{"compound": "CdZn5S6", "space_group": "Cm, monoclinic", "method": "LDA", "calculated widest DOS gap near the Fermi level EF [eV]": 1.811, "calculated occupied-unoccupied gap [eV]": 1.811}
{"compound": "delafossite copper aluminum oxide", "space_group": "R-3m, rhombohedral", "system": "substitutional Pb on the Cu site, 6.25% Pb doping", "method": "HSE06", "calculated widest DOS gap near the Fermi level EF [eV]": 1.768, "calculated occupied-unoccupied gap [eV]": 0.000, "net μ_spin per cell [Bohr magnetons]": 1, "maximum local spin moment [Bohr magnetons]": 0.079}
{"compound": "c-boron nitride", "system": "substitutional Cd on the B site, sublattice concentration 1/27", "method": "PBEsol", "remark": "doubtful: the moment doesn't fit the electron count, so bands are partly filled on this k-mesh", "calculated widest DOS gap near the Fermi level EF [eV]": 3.280, "calculated occupied-unoccupied gap [eV]": 0.000, "experimental value": "undoped BN (cubic (zincblende), F-43m): band gap 6.0 eV (indirect)"}
{"compound": "PbCdSTe", "space_group": "Pmm2, orthorhombic", "method": "HISS+SOC", "calculated widest DOS gap near the Fermi level EF [eV]": 0.474, "calculated occupied-unoccupied gap [eV]": 0.474}